compound	symmetry	method	average electron effective mass [m_e]
Ca3P3N7	#13	r²SCAN	1.40
BaLaAlTe4	P21/m	r2SCAN+rVV10	0.52